Li2InGaTe4 (I-4) by DFT (r2SCAN) -> E_f -0.76 eV atom⁻¹